Compound	Symmetry	Theory	Result
Bi₆ZnO₂₀As₄	#1	r2SCAN	Bader volume averaged over Bi sites 18.7 Å^3; Bader volume averaged over Zn sites 10.3 Å^3; Bader volume averaged over As sites 7.7 Å^3; Bader volume averaged over O sites 14.4 Å^3
C₂₈H₂₂Ag₂Cl₂O₈	#2	r²SCAN+rVV10	Bader volume averaged over Ag sites 19.1 Å^3; Bader volume averaged over H sites 6.2 Å^3; Bader volume averaged over C sites 10.5 Å^3; Bader volume averaged over O sites 16.4 Å^3; Bader volume averaged over Cl sites 5.4 Å^3
Ni₂Co₇Zr₃	#166	r2SCAN	Bader volume averaged over Zr sites 13.7 Å^3; Bader volume averaged over Co sites 13.4 Å^3; Bader volume averaged over Ni sites 12.7 Å^3
ordered Zr₀.₅Ti₀.₅C	#166	r2SCAN	Bader volume averaged over Zr sites 11.1 Å^3; Bader volume averaged over Ti sites 8.2 Å^3; Bader volume averaged over C sites 13.6 Å^3
C15H9Br3N2O2	P1	r²SCAN+rVV10	Bader volume averaged over C sites 9.6 Å^3; Bader volume averaged over H sites 5.7 Å^3; Bader volume averaged over O sites 17.3 Å^3; Bader volume averaged over N sites 12.4 Å^3; Bader volume averaged over Br sites 35.2 Å^3
In₇Pd₄La₃	#12	r2SCAN	Bader volume averaged over La sites 23.3 Å^3; Bader volume averaged over Pd sites 23.9 Å^3; Bader volume averaged over In sites 22.9 Å^3
CsKZnH4	Cmcm	r2SCAN	Bader volume averaged over Cs sites 41.3 Å^3; Bader volume averaged over K sites 24.1 Å^3; Bader volume averaged over Zn sites 17.7 Å^3; Bader volume averaged over H sites 15.0 Å^3
C₅H₆ClN₃O₃	#14	r²SCAN+rVV10	Bader volume averaged over C sites 9.3 Å^3; Bader volume averaged over H sites 3.8 Å^3; Bader volume averaged over O sites 15.4 Å^3; Bader volume averaged over N sites 11.7 Å^3; Bader volume averaged over Cl sites 28.4 Å^3
CdAgRb₂F₆	#139	r2SCAN	Bader volume averaged over Rb sites 25.7 Å^3; Bader volume averaged over Ag sites 14.7 Å^3; Bader volume averaged over Cd sites 13.6 Å^3; Bader volume averaged over F sites 15.4 Å^3
Os₂TbSi₂	#139	r2SCAN	Bader volume averaged over Tb sites 15.9 Å^3; Bader volume averaged over Os sites 21.6 Å^3; Bader volume averaged over Si sites 12.2 Å^3
Au₅Pd₅Y₂	#12	r2SCAN	Bader volume averaged over Y sites 13.1 Å^3; Bader volume averaged over Pd sites 17.2 Å^3; Bader volume averaged over Au sites 19.8 Å^3
Y2Zn12Al5	R-3m	r2SCAN	Bader volume averaged over Y sites 16.7 Å^3; Bader volume averaged over Zn sites 17.1 Å^3; Bader volume averaged over Al sites 13.3 Å^3
Co₈Mg	#139	r2SCAN	Bader volume averaged over Mg sites 4.8 Å^3; Bader volume averaged over Co sites 12.2 Å^3
Pd₂Mg₃As₂	#57	r2SCAN	Bader volume averaged over Mg sites 6.2 Å^3; Bader volume averaged over Pd sites 24.1 Å^3; Bader volume averaged over As sites 28.0 Å^3
Zn₂Ni₁₅Y₂	#166	r2SCAN	Bader volume averaged over Y sites 14.0 Å^3; Bader volume averaged over Ni sites 12.4 Å^3; Bader volume averaged over Zn sites 11.6 Å^3
TiMgY₂N	#123	r2SCAN	Bader volume averaged over Y sites 19.2 Å^3; Bader volume averaged over Mg sites 24.0 Å^3; Bader volume averaged over Ti sites 24.6 Å^3; Bader volume averaged over N sites 15.5 Å^3
Y₄PS₂	#12	r2SCAN	Bader volume averaged over Y sites 20.3 Å^3; Bader volume averaged over P sites 32.9 Å^3; Bader volume averaged over S sites 27.6 Å^3
Os₂YbP₂	#139	r2SCAN	Bader volume averaged over Yb sites 14.3 Å^3; Bader volume averaged over Os sites 17.6 Å^3; Bader volume averaged over P sites 14.5 Å^3
Pd₂Mg	#62	r2SCAN	Bader volume averaged over Mg sites 5.4 Å^3; Bader volume averaged over Pd sites 20.2 Å^3
In₂Ca₅Ge	#140	r2SCAN	Bader volume averaged over Ca sites 17.7 Å^3; Bader volume averaged over In sites 49.5 Å^3; Bader volume averaged over Ge sites 60.7 Å^3
RePr₂O₅	#87	r2SCAN	Bader volume averaged over Pr sites 17.0 Å^3; Bader volume averaged over Re sites 13.2 Å^3; Bader volume averaged over O sites 14.1 Å^3
La2Cu3Si3	Amm2	r2SCAN	Bader volume averaged over La sites 21.4 Å^3; Bader volume averaged over Cu sites 15.7 Å^3; Bader volume averaged over Si sites 19.9 Å^3
Au₂AcRbSb₂	#164	r²SCAN+rVV10	Bader volume averaged over Rb sites 29.1 Å^3; Bader volume averaged over Ac sites 25.4 Å^3; Bader volume averaged over Au sites 30.5 Å^3; Bader volume averaged over Sb sites 35.2 Å^3
OsRuRbO₆	#74	r2SCAN	Bader volume averaged over Rb sites 28.3 Å^3; Bader volume averaged over Ru sites 9.9 Å^3; Bader volume averaged over Os sites 9.7 Å^3; Bader volume averaged over O sites 13.5 Å^3
Co₅Y₂Si₄	#69	r2SCAN	Bader volume averaged over Y sites 14.6 Å^3; Bader volume averaged over Co sites 14.7 Å^3; Bader volume averaged over Si sites 13.7 Å^3
Cr₂Sc₄Si₃C₃	#15	r2SCAN	Bader volume averaged over Sc sites 10.1 Å^3; Bader volume averaged over Cr sites 9.9 Å^3; Bader volume averaged over Si sites 21.9 Å^3; Bader volume averaged over C sites 13.8 Å^3
Mg₂La₆ON	#225	r²SCAN+rVV10	Bader volume averaged over La sites 29.6 Å^3; Bader volume averaged over Mg sites 32.2 Å^3; Bader volume averaged over O sites 13.3 Å^3; Bader volume averaged over N sites 14.7 Å^3
Na₂Ni(SeO₄)₂·2H₂O	#2	r²SCAN+U	Bader volume averaged over Na sites 8.6 Å^3; Bader volume averaged over Ni sites 8.9 Å^3; Bader volume averaged over H sites 1.5 Å^3; Bader volume averaged over Se sites 8.2 Å^3; Bader volume averaged over O sites 15.3 Å^3
SnIrSr₂N	#123	r2SCAN	Bader volume averaged over Sr sites 19.1 Å^3; Bader volume averaged over Ir sites 28.1 Å^3; Bader volume averaged over Sn sites 40.4 Å^3; Bader volume averaged over N sites 13.2 Å^3
Cs₂SrTe₂O₆	#166	r2SCAN	Bader volume averaged over Cs sites 34.2 Å^3; Bader volume averaged over Sr sites 17.2 Å^3; Bader volume averaged over Te sites 21.9 Å^3; Bader volume averaged over O sites 19.0 Å^3
Cs4(O2)6Cl	Im-3	r2SCAN	Bader volume averaged over Cs sites 38.9 Å^3; Bader volume averaged over Cl sites 47.9 Å^3; Bader volume averaged over O sites 15.0 Å^3
HfCu₄S₄	#121	r2SCAN	Bader volume averaged over Cu sites 14.1 Å^3; Bader volume averaged over Hf sites 12.8 Å^3; Bader volume averaged over S sites 23.6 Å^3